When Lu on Hf's site next to Ta on Hf's site in monoclinic HfO2 (P21/c) (charge +1, spin 1/2, about C1 symmetry, nucleus: Hf with 7 O at 2.03 to 2.29 Å, 2.14 Å from the atom with the most spin) is calculated with PBEsol on HSE06 geometries (remark: the isotropic part lacks core polarization), the A_iso(¹⁷⁷Hf) is -12.4 MHz and the dipolar ¹⁷⁷Hf hyperfine coupling constant T (A∥ = a_iso + 2T) is -0.40 MHz.